Computed values

Crystal  Space group  Theory  Electronic density of states near the Fermi level (within about 0.2 eV) [states/eV per atom]
MgSc2Zn  No. 123  DFT-HSE06  0.641